Calculated properties

compound	system	functional	net spin moment inside the atomic spheres of the OH at 5.94 fs [Bohr magnetons]	net spin moment inside the atomic spheres of the OH at 12.77 fs [Bohr magnetons]	net spin moment inside the atomic spheres of the OH at 21.07 fs [Bohr magnetons]	net spin moment inside the atomic spheres of the OH at 30.07 fs [Bohr magnetons]	net spin moment inside the atomic spheres of the OH at 43.57 fs [Bohr magnetons]	net spin moment inside the atomic spheres of the OH at 57.02 fs [Bohr magnetons]
rearranged form of bare monoclinic HfO2(001), then modified (added HCl: 0.9 per nm²)	recoil ejection of OH from the surface, kick along the outward normal to the group OH as a whole, which has 2 O-Hf bonds to the surface and whose O lies 0.94 Å below the highest atom, 1.06 nm² cell at 0 K, one trajectory after a recoil of 7.646 eV	r2SCAN molecular dynamics	0.00	0.00	0.00	0.00	0.50	0.54